r²SCAN+rVV10, with independent particles predicts that zincblende magnesium monosulfide (gap: own, wavelength: 633, height: 127) has a max. principal RI (λ = 633 nm) of 2.07.
r²SCAN with the gap of HSE06, with independent particles predicts that K4ZnW3O12 (P212121) (gap: HSE06, wavelength: 633, height: 127) has a max. principal RI (λ = 633 nm) of 1.65.